DFT results

SiO2/strained-Si0.75Ge0.25(001) (in-plane lattice constant of Si), O atom (bonded to 2 Si at 1.65 Å with an angle of 125°; 2.5 Å from the defect's centre; 1.4 Å into the Si0.75Ge0.25 from the interface) at interstitial H (charge 0; spin moment 1 μB; 0.6 Å into the amorphous SiO2 from the interface) in a stack by HSE06 ΔSCF (remark: atoms' shifts narrowly missed their lab check; one small model of the interface; the alloy is an ordered stand-in; the mean of any spin-split line; includes a wider rearrangement of the stack) => ΔEB(O 1s) relative to the same atom in the defect-free system 0.29 eV
amorphous phase of In-Ga-Zn-O with 2:1:3 cation stoichiometry, O atom (neighbours Zn at 1.87 Å (which has 3 O), Zn at 1.98 Å (4 O), Zn at 2.04 Å (4 O), Zn at 2.07 Å (5 O); 2.93 Å from the defect) at an O vacancy (charge +2; the missing O was bonded to 2 Ga and 1 Zn; nearest metals Ga at 1.4 Å, Zn at 2.2 Å, Ga at 2.5 Å, Zn at 2.7 Å and Zn at 2.8 Å) by r2SCAN ΔSCF (remark: not checked against measurements; a learned potential made the glass; includes a lasting rearrangement of the glass; without the cell's charged background, about 0.2 eV higher per unit of positive charge) => O 1s core-level shift (CLS) from the mean O binding energy in the pristine film 0.68 eV
chlorinated α-Al2O3(0001), with 5.1 terminal Cl and 5.1 bridging OH per nm², O atom (in C9H21O3Ti; bonded to C and Ti) of the adsorbed product of the step O-H* + Ti(OiPr)4 → O-Ti(OiPr)3* + iPrOH, θ = 0.73 nm⁻² by HSE06 ΔSCF on r2SCAN+rVV10 geometries (remark: not checked against measurements; the product may have lower forms) => core-level O 1s binding-energy shift relative to O bonded to C and Ti in gaseous Ti(OiPr)4 2.18 eV
aminated monoclinic HfO2(001), with 3.8 bridging NH2 and 3.8 bridging OH per nm², O atom (in ClMoO2; bonded to Mo, and to Hf of the surface) of the adsorbed product of the step N-H* + MoO2Cl2 → N-MoO2Cl* + HCl, coverage 0.95 per nm² by PBEsol ΔSCF on r2SCAN+rVV10 geometries (remark: its lab check passed, but had no case like this; the surface is metastable, as it has a lower form; the product may have lower forms) => XPS chemical shift of O 1s from the substrate component 0.13 eV
zinc-blende gallium phosphide (F-43m), O–O defect pair (O_P–O_P), charge -2, atom: O with 3 Ga at 1.94 to 1.99 Å, part of the defect by r2SCAN ΔSCF (remark: such values missed their lab check; one k-point can split like atoms by about 0.3 eV) => O 1s core-level shift with respect to O_P in the +1 charge state -0.98 eV, O 1s initial-state CLS vs. O_P (q = +1) -1.24 eV, O 1s XPS shift due to final-state effects (referenced to oxygen substituting for phosphorus in the +1 charge state) 0.26 eV
amorphous Al2O3/amorphous InGa3Zn2O8 heterostructure, O atom (bonded to 1 Ga at 1.82 Å, 1 Zn at 1.98 Å and 1 In at 2.08 Å; 1.6 Å from the defect's centre; 3.0 Å into the amorphous InGa3Zn2O8 from the interface) at interstitial H (charge +1; 1.6 Å into the amorphous InGa3Zn2O8 from the interface) in a stack by HSE06 ΔSCF (remark: atoms' shifts narrowly missed their lab check; one small model of the interface) => ΔEB(O 1s) relative to the same atom in the defect-free system 0.56 eV
amorphous phase of In-Ga-Zn-O with 2:1:2 cation stoichiometry, O atom (neighbours Ga at 1.85 Å (which has 4 O), Ga at 1.85 Å (4 O), In at 2.31 Å (5 O); 2.44 Å from the defect) at an O vacancy (charge 0; the missing O was bonded to 2 In and 2 Ga; nearest metals In at 1.9 Å, Ga at 2.1 Å, Ga at 2.2 Å, In at 2.4 Å and Zn at 2.9 Å) by HSE06 ΔSCF on r2SCAN geometries (remark: not checked against measurements; a learned potential made the glass; it may ionize in a larger cell) => O 1s core-level shift (CLS) from the mean O binding energy in the pristine film 0.22 eV
Al2O3 on 4H-SiC(0001), O atom (bonded to 1 Si at 1.70 Å and 2 Al at 1.90 to 1.96 Å; 2.7 Å from the defect's centre; 0.8 Å into the amorphous Al2O3 from the interface at the Si face (0001) of 4H-SiC) at interstitial H (charge -1; 2.8 Å into the amorphous Al2O3 from the interface at the Si face (0001) of 4H-SiC) in a stack by r2SCAN ΔSCF on HSE06 geometries (remark: atoms' shifts narrowly missed their lab check; one small model of the interface; includes a wider rearrangement of the stack; atoms move off their sites) => core-level shift (CLS) of O 1s from its mean binding energy inside the pristine (defect-free) amorphous Al2O3 -0.60 eV
a-InZnO (In:Zn = 1:5), O atom (neighbours Zn at 1.96 Å (which has 4 O), Zn at 2.01 Å (5 O), Zn at 2.06 Å (5 O), In at 2.11 Å (4 O); 2.49 Å from the defect) at interstitial H (charge -1; as H on metal; nearest metals Zn at 1.7 Å, In at 1.9 Å, Zn at 2.7 Å, Zn at 2.8 Å and Zn at 3.0 Å) by HSE06 ΔSCF on r2SCAN geometries (remark: not checked against measurements; a learned potential made the glass; usually not the lowest form at this charge; includes a lasting rearrangement of the glass; without the cell's charged background, about 0.2 eV higher per unit of positive charge) => O 1s core-level shift (CLS) from the mean O binding energy in the pristine film -0.47 eV
amorphous SiO2 with 4.1 OH groups/nm², O atom (in C2H5OSi; bonded to C and Si) of the adsorbed product of the step O-H* + (O)2Si(OEt)2* → (O)3Si(OEt)* + EtOH (earlier: Si(OEt)4 binds at O-H and loses OEt as EtOH, then the grafted group loses OEt as EtOH to another O-H), θ = 0.69 nm⁻² by r2SCAN ΔSCF on r2SCAN+rVV10 geometries (remark: not checked against measurements; one small patch, and a learned potential made the glass; the surface is metastable, as it has a lower form; the product may have lower forms) => ΔEB(O 1s) relative to O bound to C and Si in gaseous Si(OC₂H₅)₄ 0.25 eV, initial-state part of the O 1s shift (relative to O bonded to C and Si in gaseous Si(OEt)4) 0.77 eV, final-state (screening) part of the O 1s shift (relative to O bonded to C and Si in gaseous Si(OEt)4) -0.52 eV
pristine cobalt (0001) substrate, O atom (bonded to H, and to 3 Co of the surface) of intact adsorbed OH, θ = 1.19 nm⁻² by PBEsol ΔSCF on r2SCAN+rVV10 geometries (remark: not checked against measurements) => work-function-corrected O 1s binding energy shift vs. O with 2 bonded H neighbours in H2O vapour (Φ of the adsorbate-free surface added) -2.98 eV
bare TiN(100) surface, O atom (bonded to C and Si, and to Ti of the surface; O-C 1.42 Å, O-Si 1.71 Å, O-surface Ti 2.27 Å) of intact adsorbed Si(nPr)(OMe)3, θ = 0.56 nm⁻² by RPBE ΔSCF on r2SCAN+rVV10 geometries (remark: not checked against measurements; the hole is probably overscreened in this small cell) => core-level O 1s binding-energy shift (relative to O bonded to C and Si in gaseous Si(nPr)(OMe)3, after adding the adsorbate-free surface's work function) -1.61 eV